- CrSiAsO (Pmc21), at T = 300 K: DFT (r2SCAN) cubic anharmonic force as a percentage of the harmonic force at classical thermal displacements 18, 4ph percentage of the scattering rate of heat-carrying modes 8, coherence contribution to lattice thermal conductivity in percent 11
- Y2Be2SiO7 (P-421m), at T = 300 K: DFT (r2SCAN) cubic anharmonic force as a percentage of the harmonic force at classical thermal displacements 14, 4ph percentage of the scattering rate of heat-carrying modes 5, coherence contribution to lattice thermal conductivity in percent 8